formula & space group & theory & lowest ω_opt(Γ) (< 0 if imaginary) [cm^-1] & ρph(300 K) in the ab plane [μΩ-cm] & phonon contribution to the c-axis resistivity at 300 K [μΩ-cm] & electron-phonon mass enhancement parameter λ & conduction-electron mean free path at 300 K [nm] \\
\hline
Ti4InGeC2 & P-6m2 & DFT (PBEsol) & 77.33 & 15.12 & 36.20 & 0.231 & 10.41 \\